Computed values

Compound & Space group & Functional & Magnetic moment [μB/atom] \\
\hline
orthorhombic sodium tin trifluoride (NaSnF3) & Pnma & r²SCAN & 0.0 \\
hexagonal GeSi & P-6m2 & HSE06 & 0.0 \\